DFT results

Q: What does DFT-r2SCAN give for orthorhombic Gd$_2$Fe$_3$Ni$_7$ [Cmmm]?
A: The formation energy per atom is -0.21 eV atom⁻¹.